Computed values

We ran DD-RSH-CAM on Zr-site As in ordered Hf₀.₅Zr₀.₅O₂ (Cmmm) (remark: this method missed its lab check) and found that its ε(+1/-1) − Ev is 3.57 eV and its Ec − ε(+1/-1) is 2.88 eV.